First-principles data

Compound	Space group	measured	Theory	Formation energy from the elements [eV per atom]
CsCuF2	Pa-3	-	r2SCAN+U	-2.05
C11b niobium disilicide	I4/mmm	NbSi2 (P6222): formation enthalpy = -138.2 kJ/mol	r²SCAN	-0.42
Ba₃YInSb₄	Pnma	-	r²SCAN	-1.11
CaIn2TiO6	Pnma	-	r²SCAN	-2.54
NaTlRhMo2O3(PO4)3	P1	-	r2SCAN+U	-2.07
InWO₄	Cmmm	-	r2SCAN+U	-2.08
Rh₃Sn	Pmmn	-	r²SCAN	-0.24
FeCo₄Pt	P-6	-	r²SCAN	-0.03
CrVTe₄	P2₁/c	-	r2SCAN+rVV10	-0.44
SrBi₂O₄	C2	-	optB86b-vdW	-1.67
IrO(OH)	Pmn21	-	r2SCAN+rVV10	-0.85
YTiN	P-421m	-	r²SCAN	-1.34